First-principles data

monoclinic HfO2 [P21/c], Si on Hf's site next to Si on Hf's site, charge -1, spin 1/2, about C1 symmetry, nucleus: O with 3 Hf at 2.09 to 2.15 Å, 2.75 Å from the atom with the most spin; PBEsol on HSE06 geometries (remark: this charge is never the stable one); ¹⁷O isotropic hyperfine coupling constant: -53.6 MHz; axial component of the ¹⁷O hyperfine tensor, (A∥ − A_iso)/2: -6.72 MHz; oxygen-17 quadrupole coupling constant (QCC): 0.36 MHz; integrated spin magnetization in the atom's Voronoi volume: 0.068 electrons